Benchmark for LiAlB14 (Imma)

Density: calculated: r2SCAN 2.51 g/cm³ | experiment: 2.46 g/cm³ (orthorhombic, 300 K)
Band gap: calculated: HSE06 1.91 eV; r2SCAN 1.44 eV | experiment: 1.82 eV (orthorhombic, single crystal, 300 K, indirect, optical absorption)